Computed values

compound  space group  system  functional  remark  result
wurtzite AlN  P63mc  Be on Al's site next to Si on Al's site, in its lowest form at each charge  r2SCAN  not checked against measurements  algebraically smallest eigenvalue of Pij, the elastic dipole tensor, in the +1 charge state with EF at the valence-band edge (positive if the crystal expands) -11.4 eV; middle principal elastic dipole moment at charge +1, Fermi level at VBM (sign convention: positive expands the crystal) -11.3 eV; maximum eigenvalue of the elastic dipole tensor Pij for q = +1 and EF = E_VBM (positive = expansive) 1.5 eV
monoclinic ZrO2  -  pair made of a lanthanum dopant on a zirconium site and an yttrium dopant on a zirconium site (La_Zr–Y_Zr), ground-state configuration in each charge state  DD-r²SCAN  not checked against measurements  algebraically smallest eigenvalue of Pij, the elastic dipole tensor, in the 0 charge state (positive if the crystal expands) 17.9 eV; P2 (q = 0), elastic dipole tensor eigenvalue with P1 ≤ P2 ≤ P3 (positive for expansion) 25.4 eV; largest principal value of the elastic dipole tensor in charge state 0 (positive for lattice expansion) 33.0 eV
monoclinic HfO2  -  pair made of an yttrium dopant on a hafnium site and an oxygen-site vacancy (Y_Hf–V_O), ground-state configuration in each charge state  DD-r²SCAN  not checked against measurements  algebraically smallest eigenvalue of Pij, the elastic dipole tensor, in the -1 charge state with EF at the valence-band edge (positive if the crystal expands) 2.7 eV; middle principal elastic dipole moment at charge -1, Fermi level at VBM (sign convention: positive expands the crystal) 6.0 eV; maximum eigenvalue of the elastic dipole tensor Pij for q = -1 and EF = E_VBM (positive = expansive) 11.7 eV
ordered Hf0.5Zr0.5O2  #7  pair made of a gallium dopant on a hafnium site and a hydrogen interstitial defect (Ga_Hf–H_i), alloy with ordered site occupancies, energetically preferred defect structure taken separately for each charge  DD-r²SCAN  not checked against measurements  algebraically smallest eigenvalue of Pij, the elastic dipole tensor, in the -2 charge state with EF at the valence-band edge (positive if the crystal expands) -0.1 eV; middle principal elastic dipole moment at charge -2, Fermi level at VBM (sign convention: positive expands the crystal) 5.0 eV; maximum eigenvalue of the elastic dipole tensor Pij for q = -2 and EF = E_VBM (positive = expansive) 9.1 eV
Ga1 N1  -  pair made of a lithium dopant on a gallium site and a silicon dopant on a gallium site (Li_Ga–Si_Ga), ground-state configuration in each charge state  HSE06  not checked against measurements  algebraically smallest eigenvalue of Pij, the elastic dipole tensor, in the +1 charge state with EF at the valence-band edge (positive if the crystal expands) -5.9 eV; middle principal elastic dipole moment at charge +1, Fermi level at VBM (sign convention: positive expands the crystal) -3.3 eV; maximum eigenvalue of the elastic dipole tensor Pij for q = +1 and EF = E_VBM (positive = expansive) 2.0 eV
β-Ga2O3  -  pair made of a silicon dopant on a gallium site and a zinc dopant on a gallium site (Si_Ga–Zn_Ga), ground-state configuration in each charge state  HSE06  not checked against measurements  algebraically smallest eigenvalue of Pij, the elastic dipole tensor, in the 0 charge state (positive if the crystal expands) -3.5 eV; P2 (q = 0), elastic dipole tensor eigenvalue with P1 ≤ P2 ≤ P3 (positive for expansion) -2.4 eV; largest principal value of the elastic dipole tensor in charge state 0 (positive for lattice expansion) -1.8 eV
4H-SiC  -  pair made of an oxygen dopant on a carbon site and a sulfur dopant on a carbon site (O_C–S_C), ground-state configuration in each charge state  HSE06  not checked against measurements  algebraically smallest eigenvalue of Pij, the elastic dipole tensor, in the 0 charge state (positive if the crystal expands) 8.2 eV; P2 (q = 0), elastic dipole tensor eigenvalue with P1 ≤ P2 ≤ P3 (positive for expansion) 20.4 eV; largest principal value of the elastic dipole tensor in charge state 0 (positive for lattice expansion) 34.4 eV
theta-Al2O3  -  tantalum interstitial defect (Ta_i), in the most stable geometry along its diffusion pathway  DD-r²SCAN  a rival form or path lies close; the supercell may bias an open shell's anisotropy; not checked against measurements  algebraically smallest eigenvalue of Pij, the elastic dipole tensor, in the +2 charge state with EF at the valence-band edge (positive if the crystal expands) 24.3 eV; middle principal elastic dipole moment at charge +2, Fermi level at VBM (sign convention: positive expands the crystal) 29.5 eV; maximum eigenvalue of the elastic dipole tensor Pij for q = +2 and EF = E_VBM (positive = expansive) 38.6 eV
zinc-blende GaP  F-43m  interstitial Zn, in the lowest form on its migration path  HSE06  a rival form or path lies close; not checked against measurements  algebraically smallest eigenvalue of Pij, the elastic dipole tensor, in the 0 charge state (positive if the crystal expands) 8.6 eV; P2 (q = 0), elastic dipole tensor eigenvalue with P1 ≤ P2 ≤ P3 (positive for expansion) 8.6 eV; largest principal value of the elastic dipole tensor in charge state 0 (positive for lattice expansion) 11.3 eV